First-principles data

crystal; case; method; remark; result
uncovered (111) face of copper; "Si atom (bonded to 3 H and N, and to 3 Cu of the surface; one of 2 alike) of intact adsorbed trisilylamine, adsorbate coverage of 1.14 per nm²"; r²SCAN+rVV10; -; "minimum bond distance r_min(Si–H) 1.49 Å; longest Si–H bond 1.65 Å; length of the Si–N bond 1.77 Å; min. Si-Cu bond length (to surface) 2.36 Å; longest Si–Cu bond length to the surface 2.73 Å; z coordinate relative to the highest non-hydrogen atom of the slab without adsorbate 2.0 Å"
bare a-InGaZnO4 surface; "Si atom (in C6H16NSi; bonded to 2 H and N, and to O of the surface) of reacted SiH3(NiPr2) (split into C6H16NSi (on Ga and O) and H (on Zn)), adsorbate coverage of 0.86 per nm²"; r²SCAN+rVV10; "one small patch, and a learned potential made the glass; other products may be lower"; "minimum bond distance r_min(Si–H) 1.47 Å; longest Si–H bond 1.48 Å; length of the Si–N bond 1.85 Å; r(Si_ads–O_surf) 1.60 Å; z coordinate relative to the highest non-hydrogen atom of the slab without adsorbate 1.1 Å"